First-principles data

[LAK on r2SCAN geometries] a-InGaZnO₄ at a low density of 5.53 g/cm³, In atom (bonded to 5 O; 3.64 Å from the defect) at an O vacancy (charge 0; the missing O was bonded to 1 In, 1 Ga and 1 Zn; nearest metals Ga at 1.6 Å, In at 1.8 Å, Zn at 1.9 Å, Zn at 3.1 Å and Zn at 3.1 Å) (remark: such values missed their lab check, which had only other elements; a learned potential made the glass; includes a lasting rearrangement of the glass): C_Q (e²qQ/h) of ¹¹⁵In = 182 MHz
[RPBE at r2SCAN's lattice] alpha-quartz silicon dioxide (P3₂21), Zr_Si–Oᵢ center, charge -2, C1 symmetry, atom: the defect's O, with 1 Si and 1 Zr as neighbours (remark: further local modes may be missing): largest wavenumber from the one-atom partial Hessian (rest of the lattice frozen) = 775 cm^-1
[r2SCAN on r2SCAN+rVV10 geometries] 5-cation-layer unsupported (110) slab of polar Pmn2_1 HfO₂, indices for (a, b, c) = (3.4, 5.1, 3.8) Å, substitutional NH on O sites, 2 per 47 Å² on each side (remark: not checked against measurements; sensitive to the arrangement of H): absolute difference in E_vac between the top and bottom surfaces = 0.01 eV